Calculations on La7Rh5 (C2/m, No. 12) with DFT-r2SCAN yield a wavelength of the dip in reflectivity of 430 nm and a reflectance at the dip of 50 %.

With DFT-r2SCAN, we obtain for Li3MnAmN3 (R-3, No. 148) a m*_DOS (electrons) of 7.3 m0, an electron effective density of states (Nc) at 300 K of 4.9e+20 cm^-3, an energy of the next same-spin conduction band above the lowest conduction band of 0.18 eV, an effective hole mass of 3.5 m0, a m*_DOS,h of 14 m0 and a N_V (300 K) of 1.4e+21 cm^-3.

Calculations on Pt3Cd2Ga (R-3m) with DFT-r2SCAN yield a Ga 4p orbital occupancy per atom of 2.4 and a centre of gravity of the occupied Ga 4p states with respect to the Fermi energy of -4.41 eV.

With DFT-r2SCAN, we obtain for La2Pd4Ge3Sb (P-4m2, No. 115) a free-carrier plasma energy without interband screening of 4.29 eV, a lowest bare plasma energy over all polarisations of 2.94 eV, a lowest plasmon frequency of 12.51 eV, a localised surface plasmon Q factor (−ε_1/ε_2) for 633 nm light of 0.14, a solar-weighted absorptance of an optically thick sample of 42 % and a daylight transmittance of a 10 nm film of 34 %.

With DFT-r2SCAN, we obtain for Ti5NiSb3 (P63/mcm, No. 193) a Ti 3d orbital occupancy per atom of 3.1, a centre of gravity of the occupied Ti 3d states with respect to the Fermi energy of -1.71 eV, a Ni 3d orbital occupancy per atom of 8.8, a centre of gravity of the occupied Ni 3d states with respect to the Fermi energy of -2.19 eV, a Sb 5s orbital occupancy per atom of 1.5 and a centre of gravity of the occupied Sb 5s states with respect to the Fermi energy of -10.48 eV.

With r2SCAN+rVV10, we obtain for CdGa2Br6 (C2/c, No. 15) a V_zz at the Cd nucleus of -10.4 ×10²¹ V/m², an electric field gradient asymmetry η at the cadmium nucleus of 0.32, a V_zz at the Ga nucleus of -10.5 ×10²¹ V/m², an electric field gradient asymmetry η at the gallium nucleus of 0.52, a Ga quadrupolar coupling constant C_Q (absolute value) of 43.4 MHz and a highest ν_NQR(Ga) of 22.7 MHz.

Calculations on CaMg2BiP (P3m1) with r2SCAN+rVV10 yield an electron effective mass of 0.42 m0.

With DFT-r2SCAN, we obtain for cubic RbBH4 (F-43m) a cell volume per atom of 13.9 Å³ per atom.